Q: What does PBEsol give for NbW3Ni2Al6 (R3m)?
A: The bulk modulus is 197 GPa.

Q: What does HSE06 give for In4AuSb2As3 (Imm2)?
A: The atomic volume is 30.0 Å³/atom.

Task: estimate the vdW-DF result for Ca2IrRhN2 (Pmmm) (constrained to the Sr2IrRhN2 lattice) (remark: without LO-TO splitting).
Answer: top zone-centre optical mode 811 cm^-1

Task: estimate the SCAN result for MgBi2HfO6 (R3) (remark: doubtful).
Answer: harmonic average of the effective mass of holes over crystal directions 1.985 m_0

Task: estimate the PBEsol result for Sc2CuPdAl2 (C2/m).
Answer: D(E) averaged from about 0.2 eV below to about 0.2 eV above E_F 0.792 states/eV per atom, arithmetic mean of the Voigt and Reuss shear moduli 63.46 GPa, Hill-averaged Young's modulus 160.9 GPa, Hill-averaged Poisson ratio 0.268, longitudinal wave speed c_L in a polycrystal 6.141 km s⁻¹ and transverse wave speed c_T in a polycrystalline solid 3.457 km s⁻¹

Task: estimate the r2SCAN result for BaAgSn (P-6m2).
Answer: atomic volume 31.6 Å³/atom

Task: estimate the HSE06 result for BaIn2Te4 (I422).
Answer: E_f -0.94 eV atom⁻¹

Task: estimate the HSE06 result for WRuCoNi (Pmmm) (+1% (001) biaxial strain) (remark: doubtful).
Answer: atomic volume 12.8 Å³/atom

Task: estimate the r2SCAN result for LiCa2PSe (P4/mmm) (-4.5% (001) biaxial strain).
Answer: calculated band gap E_g 1.75 eV

Task: estimate the r2SCAN result for VPbO2 (R-3m) (+3% uniaxial strain along [1-100]) (remark: doubtful).
Answer: ΔE vs. the undeformed cell -16.54 meV/atom

Q: What does r2SCAN give for MoIr3 (Pm-3m)?
A: The intrinsic resistivity at 300 K is 16.4 μΩ cm.

Q: What does PBEsol give for MgHfPd2 (Fm-3m) (+2% biaxial strain in the (111) plane)?
A: The D(E) averaged from about 0.2 eV below to about 0.2 eV above E_F is 0.577 states/eV per atom, the mean carrier speed at the Fermi energy is 5.996 10⁵ m/s, the ΔE vs. the undeformed cell is 9.131 meV/atom and the ⟨σ_∥⟩ (tension positive) is 4.330 GPa.